Calculated properties

r2SCAN+U run on Cr₄B₆O₁₅ (space group R3) finished: magnetic moment = 0.00 μB per atom
HSE06 run on Na2MgTe2 (space group Ibam) finished: computed band gap = 2.96 eV
r2SCAN+rVV10 run on Mn3S3·2H2O (space group C2) finished: largest atomic moment = 4.29 μB, magnetisation = 0.00 T, lead of parallel spins over the best other order = -107 meV per magnetic atom
r2SCAN run on Zn₂Pt₅Ca (space group I4/mmm) finished: formation energy = -0.62 eV per atom
r2SCAN+rVV10 run on Sr₆Sb₃Cl (space group R3̄c) finished: density = 4.30 g/cm³, cohesive energy = 3.55 eV/atom, states at Fermi level = 0.008 per eV per atom
r2SCAN run on V₂NiS₄ (space group C2/m) finished: density = 4.26 g/cm³, energy above competing phases = 10 meV/atom, cohesive energy = 4.71 eV/atom, states at Fermi level = 0.22 per eV per atom
r2SCAN+rVV10 run on Tl₃B₂Cl₉ (space group P1̄) finished: volume = 27.0 Å³ per atom
HSEsol run on copper aluminum ditelluride (space group Pmc2₁) finished: magnetic moment = 0.00 μB per atom
r2SCAN run on Ruddlesden-Popper ZrBa₂O₄ finished: density = 6.02 g/cm³, energy above competing phases = -9 meV/atom, cohesive energy = 6.40 eV/atom
r2SCAN+U run on NiMg₂F₇ (space group P1̄) finished: volume = 11.0 Å³ per atom
PBE run on CaPbF6 (space group R-3) finished: magnetic moment = 0.00 μB per atom
HSE06 run on VAgCl₆ (space group R3̄) finished: computed least direct gap = 1.20 eV
r2SCAN run on Pt₅ZrGd₂Se (space group I4/mmm) finished: formation energy = -1.35 eV per atom
r2SCAN+U+V (U and V by linear response) run on La2NiO4 (space group I4/mmm), element: Ni finished: largest moment of an atom by r2SCAN+U+V = 1.69 μB
r2SCAN run on AlMn₅Ge₂ (space group Cmcm) finished: density = 6.55 g/cm³, energy above competing phases = 31 meV/atom, cohesive energy = 3.62 eV/atom, states at Fermi level = 0.51 per eV per atom
r2SCAN+rVV10 run on KCON (space group R3̄c) finished: magnetic moment = 0.00 μB per atom